Computed values

- pristine TiN(100), reaction [C8H18O3P]* + Mo(CO)6 → [C8H18O3P]Mo(CO)5* + CO at a full inhibitor layer of octylphosphonic acid (bound by OctPO3H2 → PC8H18O3* + ½ H2; 5.0 per nm²), less one molecule per cell,, in-plane cell area 1.78 nm², pressure of the gas 10 Pa: transition-state theory on r2SCAN+rVV10 (remark: not checked against measurements; from a constrained structure, not a true saddle; the final products' energy is unknown; with estimated vibrations) log10 of the net rate per site in s⁻¹ at 150 °C, ignoring competing reactions -38.3, log10 of the net rate per site in s⁻¹ at 250 °C, ignoring competing reactions -31.4, log10 of the net rate per site in s⁻¹ at 350 °C, ignoring competing reactions -26.6
- amorphous HfO2 with 6.7 OH per nm², methoxo(methyl)bis(methylcyclopentadienyl)hafnium adsorbed on a full inhibitor layer of ethanol (bound by EtOH + OH* → C2H5O* + H2O; 5.9 per nm²), 1.19 nm² cell: transition-state theory on HSE06-D3(BJ)//r2SCAN+rVV10 (remark: not checked against measurements; one patch of a glass that a learned potential made; with estimated vibrations) Arrhenius parameter E_a of molecular desorption at 250 °C 0.80 eV, log10(k_des/s⁻¹) for molecular desorption at 150 °C 9.3, log10(k_des/s⁻¹) for molecular desorption at 250 °C 11.1, log10(k_des/s⁻¹) for molecular desorption at 350 °C 12.3